{"formula": "IrCa2O4", "sg": "Cmce", "xc": "DFT-PBEsol", "E_form [eV atom⁻¹]": -2.09}
{"formula": "CsRbClI", "sg": "R3m", "xc": "PET-OMAD-S (machine-learned potential)", "E_form [eV atom⁻¹]": -1.80}
{"formula": "SnZn3Te4", "sg": "P4/mmm", "xc": "DFT-r2SCAN", "E_form [eV atom⁻¹]": -0.21}
{"formula": "Au3Ag5", "sg": "Pm", "xc": "SevenNet-l3i5 (machine-learned potential)", "E_form [eV atom⁻¹]": -0.02}
{"formula": "TaPb2ScO6", "sg": "Pmm2", "case": "ordered, space group Pmm2, 67% unlike pairs", "xc": "DFT-PBEsol", "E_form [eV atom⁻¹]": -2.44}
{"formula": "NbSi5C6", "sg": "P3m1", "xc": "r²SCAN+rVV10", "E_form [eV atom⁻¹]": -0.20}
{"formula": "InBiAsSb", "sg": "R3m", "xc": "MACE-MPA-0 (machine-learned potential)", "E_form [eV atom⁻¹]": 0.06}
{"formula": "AlGa3P3Sb", "sg": "Pmm2", "xc": "PBE+D2", "remark": "doubtful: it includes the strain energy of another functional's geometry", "E_form [eV atom⁻¹]": -0.33}
{"formula": "spinel Ni3S4", "xc": "DFT (LDA)", "remark": "doubtful: it includes the strain energy of another functional's geometry", "E_form [eV atom⁻¹]": -0.58, "measured": "formation enthalpy -301.11 kJ/mol (298 K)"}
{"formula": "TlAlPAs", "sg": "P3m1", "xc": "SCAN", "remark": "doubtful: it includes the strain energy of another functional's geometry", "E_form [eV atom⁻¹]": -0.20}
{"formula": "Al2YLaO6", "sg": "P-3m1", "xc": "DFT-PBE", "E_form [eV atom⁻¹]": -3.12}
{"formula": "Ga2InAlO6", "sg": "R3", "xc": "DFT-PBE", "remark": "doubtful: it includes the strain energy of another functional's geometry", "E_form [eV atom⁻¹]": -1.99}
{"formula": "Rh2TiLi", "sg": "Fm-3m", "xc": "PET-OMAD-S (machine-learned potential)", "E_form [eV atom⁻¹]": -0.64}
{"formula": "NbScMg2O6", "sg": "P4/mmm", "xc": "DFT-PBEsol", "E_form [eV atom⁻¹]": -2.52}
{"formula": "Pt6GeSi2", "sg": "P-6", "xc": "DFT-r2SCAN", "E_form [eV atom⁻¹]": -0.56}
{"formula": "Al5ScN6", "sg": "C2/m", "xc": "DFT-PBEsol", "E_form [eV atom⁻¹]": -1.47}